Simulation summary

2H-SiC (P63mc), Ge substituting for C, 1 in 18 / r²SCAN / calculated widest gap in the density of states around EF 2.017 eV / calculated energy of the lowest unoccupied state relative to the highest occupied state 2.017 eV [experiment: undoped SiC (2H, P63mc): band gap 3.2 eV]
CuSn4 (Ccce), (110) surface, 5.7 Å film / PBE / average nearest-neighbor distance 2.719 Å / distance between the top and bottom atomic planes of the slab 4.575 Å / min. internuclear distance 2.697 Å
IrSi2 (111) surface (Fm-3m, #225), 9.8 Å slab / vdW-DF-C09 (remark: doubtful: it includes the strain energy of another functional's geometry) / surface energy σ 1.49 J/m²
PtPd2Bi3 (R-3c, #167) / rev-vdW-DF2 / electronic density of states near the Fermi level (within about 0.4 eV) 0.502 states/eV per atom
scheelite-type silver(I) perrhenate (001) surface, 14.5 Å slab / HSEsol / calculated bandgap energy 3.87 eV
ordered Sr0.25Ca0.75O (11-20) surface (R-3m, #166), 5.2 Å slab / rigid-ion Morse (force field) / surface energy σ 1.33 J/m²
NiCu (100) surface (C2/m, #12), 4.0 Å slab / revPBE (remark: doubtful: it includes the strain energy of another functional's geometry) / surface energy σ 1.72 J/m²
wurtzite beryllium monoxide, neutral point defect F_i, simulation box of 36 atoms / PBEsol / largest displacement of a host atom 0.812 Å
TiTaS2Te2 (C2/m, #12), ultrathin sheet, layer count 2 / LDA / electronic density of states near the Fermi level (within about 0.2 eV) 0.590 states/eV per atom
aluminium antimonide (110) surface (F-43m, #216), 8.7 Å slab / PBEsol / surface energy σ 0.63 J/m²
TlBS3 (P21/c) / r²SCAN / min. internuclear distance 1.905 Å
InAs, (110) film, about 13 Å thick / PBE / IP 4.81 eV